Simulation summary

With rev-vdW-DF2, we obtain for BiCdO2Cl in P4mm an electron affinity χ of an isolated single layer of 5.55 eV.